When Y4Te2Br3 (P-3m1) is calculated with optB86b-vdW, the calculated density is 5.42 g/cm³, the energy above the convex hull of competing phases is 158 meV per atom and the total density of states (TDOS) at EF is 0.65 per eV per atom.
When the (31-1) surface of La2Mo2C3 (C2/m) is calculated with RPA, on RPBE's structures, the RPA adsorption energy of CO is -1.85 eV.
When Ni_Al in ordered CuIn0.5Al0.5Se0.5S1.5 (P1) is calculated with the study of a defect (r2SCAN, against HSE06's band edges), the defect formation energy at mid-gap under the most favorable growth conditions is 0.05 eV and the defect formation energy E_f (most stable site, EF at mid-gap, growth conditions favoring the defect) is 0.05 eV.
We ran r²SCAN on Zr6Ni16Si7 (Fm-3m) and found that its formation energy from the elements is -0.79 eV atom⁻¹.
When the (0001) surface of Mg3In (R-3m) is calculated with r²SCAN (remark: on (0001), O next to Mg, H to In), the ΔE‡_diss(H2O*, r²SCAN) is 0.53 eV, the DFT-r2SCAN reaction barrier for H2O dissociation starting from the free molecule and clean surface is 0.04 eV and the DFT-r2SCAN transition-state energy for bond cleavage in H2O is 0.042 eV.
We ran r²SCAN on ordered Cs0.5Li0.5Cl (P4/nmm) and found that its electronic dielectric permittivity εel (r2SCAN meta-GGA) is 2.54.
When Sr7Mg16InO24 (Fmm2) is calculated with PBE0, the volume is 12.2 Å³/atom.
When Fe3Pd8 (Cmmm) is calculated with r²SCAN, the net magnetization is 1.17 μ_B/atom.
We ran r2SCAN+rVV10 on Ge5Te6 (R-3m) and found that its formation energy from the elements is -0.04 eV atom⁻¹.
We ran r2SCAN+U on Li5Fe3Ti2O10 (P1) and found that its shear modulus μ is 74 GPa and its Young's modulus is 186 GPa.
We ran r²SCAN on a dilute Au solute in Ti3NbN4 (Pm-3m) and found that its ΔH_sol(Au) is 4.86 eV, its heat of solution of gold at its solubility limit is 4.87 eV and its relaxation volume of the Au solute is 15.6 Å³.
We ran r²SCAN on Sc2SCl2 (R-3m) and found that its formation energy from the elements is -2.22 eV atom⁻¹.
When CaRh2B2 (Fddd) is calculated with r²SCAN, the bulk modulus B is 162 GPa.
When TaGe (P213) (compare: mixture) is calculated with LDA, the V_LDA is 16.07 Å³/atom and the E_f (LDA) is -0.369 eV atom⁻¹.
When the (11-21) surface of Nd5Ge3N (P63/mcm) is calculated with r²SCAN, the surface energy is 1.13 J/m².
When CaRh2B2O (I4/mmm) is calculated with r²SCAN, the net magnetization is 0.00 μ_B/atom.